First-principles data

formula; symmetry; system; theory; remark; surface energy [J m⁻²]
La2NiSn4(110) surface; Amm2; 4.8 Å thick; HSE12s; doubtful: it includes the strain energy of another functional's geometry; 0.99
Rb2ZrCl4Br2(101) surface; I4/m; 17.9 Å thick; r2SCAN meta-GGA; -; 0.07
NiTaO4(100) surface; I41md; 9.8 Å thick; r²SCAN+rVV10; -; 1.15
LiFeAl2O6(010) surface; C2/m; 4.2 Å thick; r²SCAN+rVV10; "not the ground state; doubtful: it includes the strain energy of another functional's geometry"; 1.83
V2Ru; Cmcm; (010) surface, 12.6 Å film; SevenNet-0 (machine-learned potential); -; 1.98
CoNiCu2(11-20) surface; R-3m; 7.4 Å thick; HSE06 hybrid DFT; doubtful: it includes the strain energy of another functional's geometry; 1.72
NaCl-type GdP(110) surface; -; 10.0 Å thick; r2SCAN meta-GGA; -; 1.57
MgHfO3(10-11) surface; R-3; 4.4 Å thick; GGA-PBEsol; -; 0.91
In3Al2N4As(11-20) surface; R3m; 5.3 Å thick; r²SCAN+SOC; doubtful: it includes the strain energy of another functional's geometry; 1.15
Y4SeS2(11-20) surface; R-3m; 9.6 Å thick; HSE06 hybrid DFT; doubtful: it includes the strain energy of another functional's geometry; 1.07
Cs2RbAsF6(110) surface; Fm-3m; 10.0 Å thick; PET-MAD-S 1.6+D3(BJ) (machine-learned potential); -; 0.39
IrAsTe(001) surface; P213; 9.2 Å thick; mBEEF; doubtful: it includes the strain energy of another functional's geometry; 1.10
In2ZrF6(010) surface; C2/m; 11.6 Å thick; r2SCAN meta-GGA; -; 0.16
AcCN2F; P21/m; (010) surface, 8.2 Å film; r²SCAN+SOC; doubtful: it includes the strain energy of another functional's geometry; 0.72
ZrTa4C5(001) surface; I4/mmm; 11.2 Å thick; optB88-vdW; doubtful: it includes the strain energy of another functional's geometry; 2.02
Au5Ag2Cu(100) surface; I4/mmm; 4.0 Å thick; HSE06 hybrid DFT; doubtful: it includes the strain energy of another functional's geometry; 1.03
La2BiTe; I41/amd; (101) surface, 11.6 Å film; DFT-LDA; doubtful: it includes the strain energy of another functional's geometry; 0.85
Ti3In(100) surface; Pmmn; 11.8 Å thick; optB86b-vdW; doubtful: it includes the strain energy of another functional's geometry; 1.87
ZrTi4; I4/m; (100) surface, 13.1 Å film; r2SCAN meta-GGA; -; 1.82
Ti4W(001) surface; P21/m; 20.7 Å thick; EAM (force field); -; 1.47
LaScO3; P-6m2; (11-20) surface, 14.8 Å film; DFT-LDA; doubtful: it includes the strain energy of another functional's geometry; 1.76
HfNi2Si2(100) surface; I4/mmm; 5.6 Å thick; r2SCAN meta-GGA; -; 2.42
Sr2InSn(100) surface; P21/m; 18.7 Å thick; r2SCAN meta-GGA; -; 0.71
RuRhCoAl; P3m1; (11-20) surface, 5.4 Å film; r²SCAN+rVV10; -; 2.59